First-principles data

Calculations on ScRh on AlN(101̄0) with r2SCAN yield an interface energy per unit area of 1.78 J m-2.